- HfO2/SiO2/Si0.75Ge0.25(001) (channel strained to Si), Si atom (bonded to 1 O at 1.68 Å, 1 N at 1.70 Å, 1 Si at 2.31 Å and 1 Ge at 2.33 Å; bonded to the added N; 0.7 Å into the Si0.75Ge0.25 from the Si0.75Ge0.25/SiO2 interface at the channel's upper face) at a Si dangling bond (backed by one Ge, one O and one Si) with added NH2 (charge 0; 0.3 Å into the amorphous SiO2 from the Si0.75Ge0.25/SiO2 interface at the channel's upper face) in a stack: r2SCAN ΔSCF on HSE06 geometries (remark: atoms' shifts narrowly missed their lab check; one small model of the interface; the alloy is an ordered stand-in; the frozen core made Si's shifts 12% too large in test molecules) Si 2p CLS vs. the mean BE in the defect-free Si0.75Ge0.25 interior 1.15 eV
- SiO2 on 4H-SiC(11-20), Si atom (bonded to 4 C at 1.87 to 1.93 Å; 3.0 Å from the defect's centre; 3.8 Å into the 4H-SiC from the interface) at a Si vacancy (charge +1; spin moment 1 μB; 2.2 Å into the 4H-SiC from the interface) in a stack: PBEsol ΔSCF on HSE06 geometries (remark: atoms' shifts narrowly missed their lab check; one small model of the interface; the mean of any spin-split line; includes a wider rearrangement of the stack; atoms move off their sites; the frozen core made Si's shifts 12% too large in test molecules) EB(Si 2p, with defect) − EB(Si 2p, same atom without defect) 0.46 eV
- SiO2 on Si(111), Si atom (bonded to 4 Si at 2.38 to 2.48 Å; 1.4 Å from the defect's centre; 0.4 Å into the Si from the interface) at an O vacancy (charge 0; 1.0 Å into the amorphous SiO2 from the interface) in a stack: HSE06 ΔSCF (remark: atoms' shifts narrowly missed their lab check; one small model of the interface; the frozen core made Si's shifts 12% too large in test molecules) EB(Si 2p, with defect) − EB(Si 2p, same atom without defect) -0.66 eV